Q: What does PBEsol give for ZnCdHg2S4 [Pm] (1 + 1 superlattice)?
A: The calculated electronic band gap is 0.3 eV.